Simulation summary

hybrid DFT (HSE06) predicts that O_i near the a-Al$_{2}$O$_{3}$/a-InGaZnO$_{4}$ interface (1.5 Å into the amorphous InGaZnO4 from interface 2, bonded to 1 In + 2 O at charge +2, bonded to 1 Al + 1 Ga + 1 In + 1 Zn at charge -2, Fermi level at the VBM of amorphous InGaZnO4, against O2 molecules) (remark: one site in one model; its depth differs with its charge; not checked against measurements) has an E$_{f}$ (q = -1) of 3.00 eV.
rev-vdW-DF2 predicts that CH3CHI adsorbed on Mo(110) precovered with 3.6 PF3 per nm² (1.12 nm² cell) (remark: this method missed its lab check on clean surfaces) has an energy of formation from CH$_{4}$(g), HI(g) and H$_{2}$(g) of 1.90 eV.